Calculated properties

At the r2SCAN level, the F-La pair (FO–LaHf) in monoclinic HfO₂ shows a binding energy (positive if they attract) (F_O(+1) + La_Hf(0) → F_O–La_Hf(+1)) of 0.32 eV, a binding energy (positive if they attract) (F_O(+1) + La_Hf(-1) → F_O–La_Hf(0)) of 0.51 eV and a binding energy (positive if they attract) (F_O(-1) + La_Hf(-1) → F_O–La_Hf(-2)) of 0.51 eV.